{"compound": "ZrTiN", "space_group": "Pmn21", "method": "r²SCAN", "remark": "doubtful: it includes the strain energy of another functional's geometry", "heat of formation [eV per atom]": -1.39}
{"compound": "hexagonal diamond Sn", "space_group": "P63/mmc", "method": "GFN1-xTB (tight binding)", "second-order elastic constant C44 [GPa]": 17.69}
{"compound": "Ge1 Pb3 Sn2", "space_group": "Imm2", "system": "+4.5% (010) biaxial strain", "method": "r²SCAN", "longest Sn–X distance (X = first-shell neighbor) [Å]": 2.994, "ε_⊥ (normal to the (010) plane) [%]": -2.858}
{"compound": "Nb3 O8 Zr1", "space_group": "P2/m", "method": "SevenNet-0 (machine-learned potential)", "lowest q = 0 optical phonon frequency ν_opt (minus sign if imaginary) [1/cm]": 54.58}
{"compound": "Co1 Fe3 Ni1 Pt1", "space_group": "P4mm", "system": "+1% (001) biaxial strain", "method": "r²SCAN", "D(E) averaged from about 0.2 eV below to about 0.2 eV above E_F [states/eV per atom]": 0.579, "spin polarization P close to the Fermi level [%]": -54.35, "largest on-site spin moment [μB]": 3.109}
{"compound": "L10 PdZn", "method": "r²SCAN", "remark": "doubtful: it includes the strain energy of another functional's geometry", "heat of formation [eV per atom]": -0.58}
{"compound": "ordered W₀.₅Mo₀.₅S₂", "space_group": "P-6m2", "method": "PBE+D3(BJ)", "lowest q = 0 optical phonon frequency ν_opt (minus sign if imaginary) [1/cm]": 33.16}
{"compound": "I1 P1 Sb2", "space_group": "P3m1", "system": "pressure: 4.5 GPa", "method": "r2SCAN+D3(BJ)", "unit-cell parameter a [Å]": 3.865, "length of lattice vector c [Å]": 24.00, "theoretical density [g cm⁻³]": 6.439, "avg. NN distance r_NN [Å]": 2.836, "smallest first-neighbour distance of antimony [Å]": 2.618, "longest Sb–X distance (X = first-shell neighbor) [Å]": 3.229}
{"compound": "Be1 K1 N1", "space_group": "Cmce", "method": "PET-MAD-S 1.6 (machine-learned potential)", "G_VRH [GPa]": 49.03, "polycrystalline Young's modulus (Hill) [GPa]": 115.7, "Poisson's ratio (Hill)": 0.180, "isotropic aggregate V_P [km/s]": 7.009, "S-wave velocity of the polycrystalline material [km/s]": 4.378, "θ_D^el [K]": 603.9}
{"compound": "Co1 Ni1 Si3 V1", "space_group": "R3m", "method": "PET-OMat-S (machine-learned potential)", "lowest q = 0 optical phonon frequency ν_opt (minus sign if imaginary) [1/cm]": 78.99}
{"compound": "Ge1 Pd1 Pt1 Si1", "space_group": "Pm", "system": "+1% (001) biaxial strain", "method": "GGA-PBEsol", "D(E) averaged from about 0.2 eV below to about 0.2 eV above E_F [states/eV per atom]": 0.239, "strain-induced change in total energy [meV/atom]": 2.132, "average in-plane stress (tensile positive) [GPa]": 2.270}
{"compound": "Cd1 Te3 Zn2", "space_group": "I-4m2", "method": "r2SCAN+D3(BJ)-ATM", "remark": "without LO-TO splitting", "highest phonon wavenumber at q = 0 (without LO–TO splitting) [1/cm]": 187}
{"compound": "hcp Zn", "space_group": "P6₃/mmc", "method": "GGA-PBEsol", "D(E) averaged from about 0.2 eV below to about 0.2 eV above E_F [states/eV per atom]": 0.178, "average Fermi velocity [10⁵ m/s]": 14.73, "orientationally averaged unscreened plasma frequency [eV]": 9.238, "intraband plasma energy for polarisation parallel to the basal plane [eV]": 8.515, "intraband plasma frequency ω_p (E ∥ c) [eV]": 10.54, "direction-averaged resistivity scaling figure of merit (ρ_0λ) [10⁻¹⁶ Ω m²]": 9.202, "experiment": "plasma energy = 10.01 eV, plasma energy = 10 eV"}
{"compound": "ZnHgSTe", "space_group": "Pmm2", "system": "+4.5% shear strain between [100] and [001]", "method": "LDA", "remark": "without LO-TO splitting", "highest phonon wavenumber at q = 0 (without LO–TO splitting) [1/cm]": 259}
{"compound": "Ba3 Mn2 O15 Ti4", "space_group": "C2/m", "method": "PBE+U", "mean atomic volume [A^3/atom]": 12.9}
{"compound": "pyrochlore Sc₂Si₂O₇", "space_group": "Fd-3m", "system": "pressure: 6 GPa", "method": "r²SCAN", "calculated minimum direct band gap [eV]": 4.456}
{"compound": "C1 Mo1 N1 Ti1", "space_group": "P3m1", "method": "vdW-DF2", "remark": "doubtful: it includes the strain energy of another functional's geometry", "heat of formation [eV per atom]": -0.66}
{"compound": "Ca1 Ge4 Ni4 Zr1", "space_group": "C2/m", "system": "-1% (100) biaxial strain", "method": "GGA-PBEsol", "unit-cell parameter a [Å]": 10.68, "unit cell dimension b [Å]": 3.889, "length of lattice vector c [Å]": 7.788, "theoretical density [g cm⁻³]": 7.236, "avg. NN distance r_NN [Å]": 2.437, "smallest first-neighbour distance of germanium [Å]": 2.286}
{"compound": "ordered NiGe₀.₁₂₅Si₀.₈₇₅", "space_group": "Pm", "system": "+1% (100) biaxial strain", "method": "MACE-MPA-0 (machine-learned potential)", "mean atomic volume [A^3/atom]": 12.4}
{"compound": "β-Ge₃N₄", "system": "+2% (0001) biaxial strain", "method": "PBE0@PBE", "calculated minimum direct band gap [eV]": 3.481}
{"compound": "Fe2RuCd", "space_group": "Fm-3m", "method": "SevenNet-l3i5 (machine-learned potential)", "lowest q = 0 optical phonon frequency ν_opt (minus sign if imaginary) [1/cm]": 59.32}
{"compound": "As4 Ba8 H2 O1", "space_group": "I4/mmm", "system": "using the Ba₈Sb₄OH₂ cell parameters", "method": "HSE03", "calculated energy band gap [eV]": 1.19}
{"compound": "Mo4 N5 Y1", "space_group": "P4/mmm", "system": "+3% axial strain in the [001] direction", "method": "GGA-PBEsol", "unit-cell parameter a [Å]": 7.238, "length of lattice vector c [Å]": 3.371, "theoretical density [g cm⁻³]": 5.103, "avg. NN distance r_NN [Å]": 1.941, "smallest first-neighbour distance of molybdenum [Å]": 1.895, "longest Mo–X distance (X = first-shell neighbor) [Å]": 1.939}
{"compound": "C4 Nb3 Ta3 Ti2", "space_group": "P3m1", "system": "-1.5% [0001] uniaxial strain, lateral dimensions fixed", "method": "PET-OMat-S (machine-learned potential)", "strain-induced change in total energy [meV/atom]": 3.835, "axial stress under uniaxial loading (tensile positive) [GPa]": -6.025}